Computed values

formula; symmetry; method; net magnetic moment per magnetic atom with unconstrained spin directions [μ_B]
orthorhombic CuMg₂O₃; Immm, no. 71; r2SCAN+U; 0.00
La3Mn2Os3O14; C2; r2SCAN+U; 0.00
orthorhombic O₄TiV₂; Pnma, no. 62; r2SCAN+U; 0.00
LiMnOsTcO6; C2; r2SCAN+U; 1.67
monoclinic O₆RuScSr₂; P2₁/c, no. 14; r²SCAN; 0.00
rhombohedral Fe₂MgO₆Ru; R3, no. 146; r²SCAN; 0.67
pyroxmangite (manganese metasilicate); -; r2SCAN+U; 0.00
Ca5Cu6O12; P2/c; r2SCAN+U; 0.00
monoclinic Fe₂MoO₄ (molybdenum ferrite); C2/m, no. 12; r2SCAN+U; 0.12
cubic F₆Mn₂Sc₂Si; Fd3̄m, no. 227; r2SCAN+U; 5.00
cubic F₃Mn₂N; F4̄3m, no. 216; r2SCAN+U+rVV10; 4.00
tetragonal CuMnRbSe₂; I4̄m2, no. 119; r²SCAN; 0.00
orthorhombic GeLi₂MnO₄; Pmn2₁, no. 31; r2SCAN+U; 0.00
orthorhombic CoCu₅O₁₃Sc₆; Amm2, no. 38; r2SCAN+U; 0.00
cubic AlO₆RuSr₂; Fm3̄m, no. 225; r²SCAN; 0.00
orthorhombic CaNb₃O₆; Immm, no. 71; r²SCAN; 0.00
orthorhombic BaFeN₂; Cmce, no. 64; r²SCAN; 0.00
orthorhombic CsFeO₂; Pbca, no. 61; r2SCAN+U; 0.00
triclinic Fe₃MoO₆; P1̄, no. 2; r2SCAN+U; 0.50
tetragonal Ca₂Cu₄FeLiO₈; P4̄m2, no. 115; r2SCAN+U; 0.00
trigonal LaO₆RuTi; P312, no. 149; r²SCAN; 0.00
cubic CuO₆SbSr₂; Fm3̄m, no. 225; r2SCAN+U; 0.00
trigonal CaIrMnO₆; P3̄1c, no. 163; r²SCAN; 0.00
cubic O₇Th₂W₂; Fd3̄m, no. 227; r2SCAN+U; 0.00